First-principles data

Crystal & Space group & System & Functional & Result \\
\hline
Ru$_{2}$CuNiAl$_{4}$ & P4mm, No. 99 & - & LDA & average DOS within approximately ±0.2 eV of the Fermi level 0.522 states/eV per atom \\
U2N2Te & I4/mmm & +1.8% shear strain between [100] and [001] & PBEsol+SOC & average DOS within approximately ±0.2 eV of the Fermi level 1.556 states/eV per atom; maximum spin magnetic moment on a single atom 1.573 μB; highest atom-resolved orbital moment m$_{L}$ in absolute value 1.746 μB \\
VHf$_{2}$SeS$_{5}$ & Cm, No. 8 & under 3 GPa pressure & r2SCAN+rVV10 & average DOS within approximately ±0.2 eV of the Fermi level 0.355 states/eV per atom; spin polarization around the Fermi energy 87.26 %; maximum spin magnetic moment on a single atom 1.254 μB \\
fluorite-type platinum dialuminide & - & +2% uniaxial deformation along [111] & HSE06 & average DOS within approximately ±0.2 eV of the Fermi level 0.320 states/eV per atom; Fermi velocity averaged over the Fermi surface 12.23 10⁵ m/s; strain energy per atom 3.479 meV atom⁻¹; uniaxial normal stress (compression negative) 2.366 GPa \\
Nb$_{3}$P$_{4}$ & Immm, No. 71 & - & vdW-DF & average DOS within approximately ±0.2 eV of the Fermi level 0.490 states/eV per atom \\
MoSiO2 & P3m1 & at 2 GPa & rev-vdW-DF2 & average DOS within approximately ±0.2 eV of the Fermi level 0.317 states/eV per atom; Fermi velocity averaged over the Fermi surface 5.657 10⁵ m/s \\
Pd$_{2}$Si (dipalladium silicide) & P-62m, No. 189 & +1.5% uniaxial deformation along [11-20] & PBEsol & average DOS within approximately ±0.2 eV of the Fermi level 0.204 states/eV per atom; strain energy per atom 1.043 meV atom⁻¹; uniaxial normal stress (compression negative) 1.484 GPa \\
Ba$_{2}$RuAu & R3m, No. 160 & - & LDA & average DOS within approximately ±0.2 eV of the Fermi level 0.696 states/eV per atom \\